Computed values

At the r2SCAN meta-GGA level, Ta at the Σ5 symmetric tilt grain boundary with [001] tilt axis and (310) GB plane in bcc Mo (solute coverage of one atom per 0.78 nm²) (remark: not checked against measurements) shows a solute segregation energy at the as-cleaved fracture surface, no redistribution to more stable sites, relative to a substitutional site in bulk Mo (negative means attraction to the surface) of 0.15 eV.
At the RPBE//r2SCAN+rVV10 level, the reaction O-SiMe2(NMe2)* + MeOH → O-SiMe2(OMe)* + HNMe2 (co-reactant's ligand exchange; following O-H* + SiMe2(NMe2)2 → O-SiMe2(NMe2)* + HNMe2; the grafted Si is bonded to one O of the surface) on OH-terminated α-cristobalite SiO$_2$(101), 4.9 single SiOH/nm² (surface cell area 1.63 nm²) (remark: not checked against measurements) shows an adsorption energy before reaction (negative if bound) of -0.26 eV, an E$_{rxn}$ (separated products vs. separated reactants) of -0.45 eV and a ΔE$_{rxn}$ from the separated reactants to the separated products, at the most favourable site found of -0.57 eV.
According to r2SCAN meta-GGA, antipolar orthorhombic ZrO$_2$ (space group Pbca) in which gadolinium and silicon substitute for 6.25% and 3.12% of the cations, respectively, and 1.56% of the oxygen sites are left empty to compensate (zero stress, one Zr$_{29}$Gd$_2$SiO$_{63}$ special quasirandom structure (SQS)) (remark: not checked against measurements) has a shortest lattice parameter of the pseudocubic cell of 5.075 Å, a second-longest pseudocubic lattice parameter of 5.126 Å and a longest pseudocubic lattice constant of 5.270 Å.
According to scalar-relativistic LDA, a pair of neutral Y and Sb atoms in vacuum (zero of energy at infinitely separated atoms, lowest electronic state obtained) (remark: not checked against measurements) has a V(r = 0.3 Å) of 11563.1 eV, a V(r = 0.35 Å) of 7933.7 eV, a V(r = 0.4 Å) of 5461.5 eV, a V(r = 0.45 Å) of 3882.1 eV, a V(r = 0.5 Å) of 2863.1 eV and a V(r = 0.6 Å) of 1658.5 eV.
At the PBEsol ΔSCF on HSE06 geometries level, a Ga atom (bonded to 3 N at 1.96 to 2.00 Å; 1.9 Å from the defect's centre; 1.6 Å into the GaN from the interface at the N face (000-1) of GaN) at an N vacancy (charge 0; spin moment 1 μB; 0.9 Å into the GaN from the interface at the N face (000-1) of GaN) in a stack of pseudomorphic Al$_{0.25}$Ga$_{0.75}$N/GaN(0001) (remark: atoms' shifts narrowly missed their lab check; one small model of the interface; the alloy is an ordered stand-in; the mean of any spin-split line) shows a Ga 2p core-level shift relative to the mean binding energy inside defect-free GaN of -0.26 eV.
At the scalar-relativistic PBE0 level, a pair of neutral C and Ni atoms in vacuum (lowest-lying state found, central collision (b = 0), energy in the centre-of-mass frame) (remark: not checked against measurements) shows a r$_{min}$ at 1000 eV of 0.3419 Å and a r$_{min}$ at 3000 eV of 0.2119 Å.
At the RPBE on rescaled r2SCAN geometries level, a freestanding [100]-oriented nanowire, 1.17 nm in diameter, of cubic IrAl (Pm$\bar{3}$m) (wire stoichiometry Al$_{12}$Ir$_{12}$, 24 atoms in the 1D unit cell) shows an electronic density of states at the Fermi energy, N(E$_F$) of 0.356 states/(eV atom).
According to transition-state theory on optB88-vdW//r2SCAN+rVV10, the reaction Ru(dmbd)(CO)3 → Ru(dmbd)(CO)2* + CO* (Ru(dmbd)(CO)3 = tricarbonyl(2,3-dimethylbutadiene)ruthenium) at a full inhibitor layer of acetic acid (bound by AcOH → C2H3O2* + ½ H2; 7.6 per nm²), less one molecule per cell, on bare Ru(0001) surface (10 Pa gas pressure, 1.57 nm² cell) (remark: not checked against measurements; a higher saddle may lie on the way; from a constrained structure, not a true saddle; the inhibitors move aside, over an unknown barrier; with estimated vibrations) has a common logarithm of the forward reaction rate coefficient (per second, from the adsorbed state) at 250 °C of -12.1.
At the r2SCAN+rVV10 level, HfO$_2$ with the monoclinic P21/c structure and dual cation substitution by Y (3.12%) and Nb (3.12%) (zero stress, one Hf$_{30}$YNbO$_{64}$ special quasirandom structure (SQS)) (remark: not checked against measurements) shows a shortest lattice parameter of the pseudocubic cell of 5.095 Å, a second-longest pseudocubic lattice parameter of 5.190 Å and a longest pseudocubic lattice constant of 5.261 Å.
According to scalar-relativistic r2SCAN, a pair of neutral Zr and Mo atoms in vacuum (lowest-lying state found, central collision (b = 0), energy in the centre-of-mass frame) (remark: not checked against measurements; r2SCAN's free Zr atom has a configuration that isn't the lowest in CCSD(T)) has a r$_{min}$ at 1 eV of 1.700 Å, a r$_{min}$ at 3 eV of 1.641 Å, a r$_{min}$ at 10 eV of 1.513 Å, a r$_{min}$ at 30 eV of 1.345 Å, a r$_{min}$ at 100 eV of 1.120 Å and a r$_{min}$ at 300 eV of 0.904 Å.
According to RPBE on rescaled PBEsol geometries, the ledge along [011] on the (100) surface terminated by the Al layer of cubic NiAl (nickel monoaluminide) (Pm$\bar{3}$m) (unreconstructed, one layer high, from the vicinal (2 -1 1) surface with terraces 4.0 Å wide, second lowest-energy edge termination in PBEsol at midway chemical potentials, whose least coordinated atom is Ni with 8 neighbours, with 1 fewer Al atom per period than the crystal and its terraces would have) (remark: such dipoles came out smaller than the few measured ones) has a step-induced dipole moment μ per edge repeat (μ > 0 lowers the work function) of -0.217 D.
According to RPBE on r2SCAN+rVV10 geometries, a slab of hexagonal wurtzite Al$_{0.75}$Sc$_{0.25}$N(0001) in contact on both sides with the B-terminated surface of short-circuited ZrB$_2$(0001) electrodes (8 cation layers thick, ordered alloy with zigzag minority-cation chains, AlB$_2$-type ZrB$_2$ strained to match the film, abrupt interfaces, single domain) (remark: the same calculation in HSE06 missed its lab check) has an electron injection barrier at the electrode from which the polarization points away of 1.55 eV, an electron injection barrier at the electrode to which the polarization points of 2.68 eV, a hole SBH at the interface on the tail side of the polarization vector of 2.35 eV and a hole barrier height for polarization directed toward the interface of 1.23 eV.
At the rev-vdW-DF2 level, NH$_2$ on Si-terminated tetragonal MoSi$_2$(112) with 9.7 preadsorbed N atoms per nm² (1.24 nm² surface supercell) (remark: the surface itself rearranges; the layer has a lower arrangement that the search missed; may include a further rebuilding of the surface) shows a q$_{Bader}$(ads) of -0.75 e, a work function change upon adsorption, ΔΦ of -0.27 eV and a maximum harmonic vibrational wavenumber of the adsorbate of 3573 cm⁻¹.
According to r2SCAN meta-GGA, a Ga atom (bonded to 4 O at 1.83 to 1.90 Å) (the higher in coupling of 2 such) in amorphous 1:3:2 indium-gallium-zinc oxide (no defects, quench #1) (remark: such values missed their lab check; a learned potential made the glass) has a ⁷¹Ga quadrupole coupling C_Q (eQV_zz/h) of 14.3 MHz and an asymmetry η$_Q$ of the quadrupole coupling tensor of 0.65.
At the HSE06 on r2SCAN+rVV10 geometries level, a vacuum-separated ZrO$_2$ ($\bar{1}$01) slab containing 8 cation layers and constructed from the monoclinic structure (space group P21/c) (unpassivated) (remark: not checked against measurements; the k-mesh can miss a band edge) shows an average ionization potential of the two surfaces of 7.41 eV, an E$_{ea}$ averaged over the two sides of 1.96 eV and a calculated band gap (counting any surface states) of 5.44 eV.
At the r2SCAN with semicore states level, an O atom (bonded to 1 In, 1 Ga and 2 Zn at 1.95 to 2.16 Å) in amorphous 1:1:2 indium-gallium-zinc oxide (no defects, quench #2) (remark: such values missed their lab check; a learned potential made the glass) shows an electric quadrupole coupling constant C_Q of the O-17 nucleus of -2.31 MHz.